With B2GP-PLYP-D3(BJ)//ωB97X-D3(BJ), we obtain for gas-phase SeF₃ fragmenting into SeF₂ and atomic fluorine (remark: not checked against measurements) a ΔE_diss(0 K) of 2.65 eV.
With ωB97M-V//ωB97X-D3(BJ), we obtain for the gas-phase dissociation HfCp2F → HfCpF + Cp (remark: not checked against measurements; spin-contaminated) a ΔE_diss(0 K) of 4.46 eV.
With r2SCAN-D4//ωB97X-D3(BJ), we obtain for the gas-phase dissociation PhSH → Ph + SH (parent molecule: benzenethiol) (remark: not checked against measurements) a ΔE_diss(0 K) of 3.53 eV.
Calculations on gas-phase C₂F₅COF fragmenting into CF₃CFCFO and atomic fluorine (parent molecule: pentafluoropropionyl fluoride) with r2SCAN-D4//ωB97X-D3(BJ) (remark: not checked against measurements) yield a ΔE_diss(0 K) of 4.39 eV.